Formula  Space group  Case  Method  Remark  Result
Cl/Ge(100), coverage 6.3 Cl nm⁻², adsorbed on the clean p(2×2) buckled-dimer reconstruction  -  reaction HCl(g) → Cl(surface) + 1/2 H2(g), 1.28 nm² cell  HSE06//r2SCAN+rVV10  r2SCAN+rVV10 missed its lab check on metals  mean energy of reaction for building up this coverage from zero -1.07 eV
isolated neutral Sc–Mn diatomic system  -  lowest electronic state found, relative to the separate atoms  scalar-relativistic CCSD(T)  not checked against measurements  interaction potential at an internuclear distance of 1.2 Å 20.76 eV; interaction potential at an internuclear distance of 1.3 Å 12.23 eV; interaction potential at an internuclear distance of 2 Å 1.153 eV
LuNi2B2C  I4/mmm  r2SCAN structure  PBEsol + Boltzmann transport with a constant mean free path  not checked against measurements  transverse orbital magnetoresistance ratio averaged over three axes for field times mean free path of 100 T nm 1.2 %; transverse orbital magnetoresistance ratio averaged over three axes for field times mean free path of 1000 T nm 28 %; orbital Δρ/ρ (B ∥ I, three-axis average, Bℓ = 100 T nm) 0.51 %; orbital Δρ/ρ (B ∥ I, three-axis average, Bℓ = 1000 T nm) 14 %
Si₂O≡Si• centre near the interface of SiO2 on Si0.75Ge0.25(001) pseudomorphically strained to Si  -  0.7 Å into the Si0.75Ge0.25 from interface 2, total charge 0, reaction: Si-H → bare Si + H in a nearby bond  r2SCAN  one path at one site in one model; the same calculation in HSE06 missed its lab check  activation energy of the forward reaction 2.86 eV; back-reaction barrier, E_b,rev 0.75 eV; E_FS − E_IS 2.10 eV
a-Al2O3 with a surface OH coverage of 7.2 per nm²  -  W(CO)6 adsorbed, 1.11 nm² cell  optB88-vdW//r2SCAN+rVV10  not checked against measurements; includes a surface proton's move; one patch of a glass that a learned potential made; the slab has a lower form  adsorption energy for molecular (undissociated) adsorption, negative if favourable -0.86 eV
reduced-density amorphous InGaZnO4 (ρ = 5.24 g cm⁻³)  -  O atom (neighbours Ga at 1.90 Å (which has 4 O), Zn at 1.96 Å (4 O), Zn at 2.08 Å (3 O), In at 2.23 Å (5 O); 2.67 Å from the defect) at interstitial H (charge -1; as H on metal; nearest metals Zn at 1.6 Å, Zn at 1.7 Å, Ga at 3.0 Å, In at 3.1 Å and Zn at 3.1 Å)  HSE06 on r2SCAN geometries  such values missed their lab check; a learned potential made the glass; usually not the lowest form at this charge; includes a lasting rearrangement of the glass  ¹⁷O C_Q 2.43 MHz; quadrupole asymmetry parameter η 0.72
Zr3O  R-3c  r2SCAN structure  PBEsol + Boltzmann transport with a constant mean free path  the same calculation in r2SCAN missed its lab check; so anisotropic that a polycrystal's value can lie far from the mean  apparent carrier density 1/(e·abs(⟨R_H⟩)) at 295 K 0.851 ×10²² cm⁻³; Hall mobility at 295 K normalized to a 1 nm mean free path 2.26 cm2/V·s
amorphous HfO2 with 6.7 F per nm²  -  etch step *HfF5 + HCl(g) → *HfF5-Cl + H (on 1 O) (HCl splitting its H-Cl bond), at a site where one Hf atom starts bonded to F at 1.89, F at 2.06, F at 2.09, F at 2.15, F at 2.16, O at 1.96 Å, 1.19 nm² cell  ωB97M-V//r2SCAN+rVV10  not checked against measurements; one patch of a glass that a learned potential made; one site of one small amorphous model; the surface is metastable, as it has a lower form  adsorption energy before reaction (negative if bound) -0.35 eV; reaction energy from the separated reactants to the product -0.37 eV
N vacancy near the Si3N4/Al0.25Ga0.75N interface, polar faces of Al0.25Ga0.75N  -  3.4 Å into the amorphous Si3N4 from interface 1, the metal face, (0001), of Al0.25Ga0.75N against Si3N4, at a site bonded to 3 Si, Fermi level at the VBM of Al0.25Ga0.75N, against N2 molecules  HSE06  one site in one model; includes a wider rearrangement of the stack; not checked against measurements  formation energy, charge state 0 5.39 eV; formation energy, charge state -1 8.37 eV
rutile-structured TiO2 with Ti-site Ge substitution (6 in 8 f.u.)  -  one quasi-random cell, stress-free  r2SCAN+rVV10  not checked against measurements  ΔE relative to 0.25 TiO2 (rutile) + 0.75 GeO2 (rutile) 72.4 meV per formula unit
polar orthorhombic Hf0.5Zr0.5O2 (space group Pca2_1) with 12.5% of the cations replaced by Al and 6.25% by W  -  stress-free, one quasi-random Hf13Zr13Al4W2O64 cell, single domain, axis 1 the long one and 3 along the polarization as counted from fluorite  r2SCAN+rVV10  not checked against measurements  d33,f (clamped film, along c) -7.00 pm/V
a free-standing (210) film of 4 cation layers cut from brookite (Pbca) TiO2  -  indexed on a 9.2 × 5.4 × 5.1 Å cell, bare  LDA on r2SCAN+rVV10 geometries  not checked against measurements; these methods wrongly put other TiO2 phases below rutile  total energy minus that of the bulk rutile (P42/mnm) phase 242.8 meV per cation; bulk energy difference ΔE (parent crystal minus P42/mnm rutile) -31.7 meV per cation
freestanding (101)-oriented tetragonal Hf0.5Zr0.5O2 (P42/nmc) thin film with a thickness of 5 cation layers  -  indexed on a 3.6 × 3.6 × 5.2 Å cell, Hf and Zr in alternate planes, with 2 H2O taken up on each face per 45 Å² cell  PBEsol on r2SCAN+rVV10 geometries  not checked against measurements  energy of the uncleaved crystal above the bulk monoclinic phase (space group P21/c) 106.6 meV per cation
the reaction PH3* → PH2* + H* on Si-terminated NiSi2(111)  -  -  harmonic transition-state theory on r2SCAN+rVV10//rev-vdW-DF2  the same calculation in rev-vdW-DF2 missed its lab check on barriers  log10 of the rate constant of the forward reaction in s⁻¹ at 200 °C 9.7; log10 of the rate constant of the forward reaction in s⁻¹ at 300 °C 10.1; log10 of the rate constant of the forward reaction in s⁻¹ at 400 °C 10.5; base-10 logarithm of the per-site reverse rate constant in s⁻¹ at 300 °C and unit coverages 3.5; log10 γ at 300 °C, γ = reaction probability per gas-surface collision -1.1
RbIn4  I4/mmm  r2SCAN structure  PBEsol + Boltzmann transport with a constant mean free path  the same calculation in r2SCAN missed its lab check; so anisotropic that a polycrystal's value can lie far from the mean  apparent carrier density 1/(e·abs(⟨R_H⟩)) at 295 K 1.87 ×10²² cm⁻³; Hall mobility at 295 K normalized to a 1 nm mean free path 1.61 cm2/V·s
gas-phase dissociation MoO2Et → MoO2 + C2H5  -  -  CCSD(T)//ωB97X-D3(BJ)  not checked against measurements; some of this molecule's thresholds have a large triples correction  bond dissociation energy at 0 K 3.16 eV
Ca-doped tetragonal (P42/nmc) Hf0.5Zr0.5O2 with Ca on 3.12% of cation sites and compensating vacancies on 1.56% of O sites  -  clamped to the polar phase's (001) plane at -1% biaxial strain, in its own lowest orientation, one quasi-random Zr16Hf15CaO63 cell  HSE06 on r2SCAN+rVV10 geometries  the same calculation in r2SCAN+rVV10 missed its lab check  energy relative to the polar orthorhombic Pca2_1 film 37.5 meV per formula unit
gaseous TiH2Cl2  -  name: dichlorodihydridotitanium  ωB97X-D3(BJ)  -  Hirshfeld charge on Ti 0.47 e; Hirshfeld partial charge on each hydrogen atom -0.11 e; Hirshfeld partial charge on each chlorine atom -0.13 e
HfO2 in the tetragonal P42/nmc structure with V replacing 6.25% of the cations and N replacing 3.12% of the anions  -  stress-free, one quasi-random Hf30V2O62N2 cell  LDA  the same calculation in r2SCAN+rVV10 missed its lab check  energy relative to the polar orthorhombic Pca2_1 phase 34.0 meV per formula unit
cubic diamond (C)  -  chlorine at a substitutional site, charge +1, spin 1, about C2v symmetry, nucleus: C with 4 C at 1.53 to 1.56 Å, 2.55 Å from the atom with the most spin, mean of 2 alike  DD-PBE0 on HSE06 geometries  -  isotropic ¹³C hyperfine coupling constant 7.39 MHz; dipolar part of the ¹³C hyperfine interaction, (A∥ − A_iso)/2 -0.47 MHz; N↑ − N↓ in the atom's Voronoi cell 0.015 electrons
alpha-quartz SiO2  P3_221  defect pair of a carbon substitutional on oxygen and fluorine in an interstitial position, charge -1  r2SCAN  such values missed their lab check  initial-state O 1s core-level shift ΔE_B with respect to the perfect crystal for the atom at 3.3 Å from the defect centre -1.32 eV; initial-state O 1s core-level binding-energy shift relative to the perfect crystal (single atom 3.4 Å from the defect center, lower value of the 2 inequivalent sites at that distance) -1.26 eV; initial-state O 1s core-level binding energy shift relative to the pristine crystal for an atom 3.4 Å from the defect center (higher value of 2 inequivalent site types at that distance) -1.01 eV
bond-breaking step that turns adsorbed CH3I into adsorbed CH3 plus iodine adatom on Al/Rh-terminated RhAl(110)  -  -  harmonic transition-state theory on r2SCAN+rVV10//rev-vdW-DF2  the same calculation in rev-vdW-DF2 missed its lab check on barriers  log10 of the rate constant of the forward reaction in s⁻¹ at 200 °C 7.2; log10 of the rate constant of the forward reaction in s⁻¹ at 300 °C 8.2; log10 of the rate constant of the forward reaction in s⁻¹ at 400 °C 8.9; base-10 logarithm of the per-site reverse rate constant in s⁻¹ at 300 °C and unit coverages -4.0; log10 γ at 300 °C, γ = reaction probability per gas-surface collision 0.0
vacuum-separated ZrO2 (001) slab containing 6 cation planes and constructed from the non-centrosymmetric orthorhombic structure (space group Pca2_1)  -  polar axis c, with 2 × (O added as a peroxide) on each face per 27 Å² cell, faces named by its polarization as cut  LDA on r2SCAN+rVV10 geometries  not checked against measurements  energy of the uncleaved crystal above the bulk monoclinic phase (space group P21/c) 40.1 meV per cation
interstitial O2 molecule in amorphous In-Ga-Zn oxide (In:Ga:Zn = 1:1:2)  -  at a site beside a void where it rests at charge 0 as a triplet O2 molecule, with O bonded to no metal, and O bonded to no metal, Fermi level at the conduction band minimum, against O2 gas  HISS  a learned potential made the glass; not checked against measurements, and a related check on crystals missed; without dispersion; one site in one model  formation energy of the defect in the 0 charge state 0.45 eV; formation energy of the defect in the -1 charge state -1.04 eV; formation energy of the defect in the -2 charge state -1.58 eV